At the DFT-r2SCAN level, a two-dimensional crystal of SnHgSe2 shows a harmonic average of the effective mass of holes over crystal directions of 0.770 mₑ.